DFT results

Crystal  Case  Functional  Remark  Result
amorphous HfO2 with 6.7 OH per nm²  trimethylindium adsorbed on a full inhibitor layer of butanethiol (bound by BuSH + OH* → C4H9S* + H2O; 3.3 per nm²), 1.19 nm² cell, gas at 10 Pa  transition-state theory on HSE06-D3(BJ)//r2SCAN+rVV10  not checked against measurements; one patch of a glass that a learned potential made; with estimated vibrations  log10 of the equilibrium site occupancy (fraction of sites) by the intact molecule at 250 °C, neglecting reactions -5.7
clean (111) surface of copper  bis(ethylcyclopentadienyl)ruthenium adsorbed on a full inhibitor layer of 1,3-diisopropylimidazol-2-ylidene (bound by IiPr → IiPr*; 1.3 per nm²), 1.48 nm² surface unit cell  r2SCAN+rVV10  not checked against measurements  non-dissociative adsorption energy (negative if bound) -0.81 eV
TiN(111) capped by 1 ML O in the next-layer N positions, with one in three O bearing H  bis(acetylacetonato)dioxomolybdenum adsorbed, 1.62 nm² surface unit cell  optB88-vdW//r2SCAN+rVV10  not checked against measurements; includes a rearrangement of the surface  non-dissociative adsorption energy (negative if bound) -1.80 eV
bare W(110)  reaction Hf(NMe2)4 → C8H23HfN4* + H* (by C-H scission; Hf(NMe2)4 = tetrakis(dimethylamido)hafnium) at a full inhibitor layer of tris(dimethylamino)(methyl)silane (bound by SiMe(NMe2)3 → SiC5H15N2* + C2H6N*; 1.3 per nm²), less one molecule per cell,, 1.48 nm² cell  r2SCAN+rVV10  not checked against measurements  transition-state energy referenced to the reactants at infinite separation -1.88 eV; Ea from the adsorbed state 0.37 eV; shift of the transition-state energy by the inhibitor, inhibited less uninhibited surface, each at its best site 1.74 eV; reaction energy from the separated reactants to the adsorbed products -2.87 eV
bare Ru(0001)  reaction CoCp(CO)2 → Co(C5H5)(CO)* + CO* (CoCp(CO)2 = dicarbonyl(cyclopentadienyl)cobalt) at a full inhibitor layer of acetic acid (bound by AcOH → C2H3O2* + ½ H2; 7.6 per nm²), 1.57 nm² cell  r2SCAN+rVV10  not checked against measurements; from a constrained structure, not a true saddle; its electronic state is in doubt; the inhibitors move aside, over an unknown barrier  transition-state energy referenced to the reactants at infinite separation 5.91 eV; Ea from the adsorbed state 6.39 eV
methylated a-SiO2 (SiOCH model) with 2.8 Si-CH3 and 1.4 OH per nm²  reaction O-H* + Ir(MeCp)(chd) → O-Ir(chd)* + MeCpH (Ir(MeCp)(chd) = (1,3-cyclohexadiene)(methylcyclopentadienyl)iridium), 1.45 nm² supercell, gas pressure 10 Pa  transition-state theory on rev-vdW-DF2//r2SCAN+rVV10  not checked against measurements; one patch of a glass that a learned potential made; the slab may have a lower form  Arrhenius-form activation energy for release of the gaseous product from the surface at 250 °C 1.15 eV; decadic logarithm of the rate constant for release of the gaseous product from the surface in s⁻¹ at 250 °C 7.3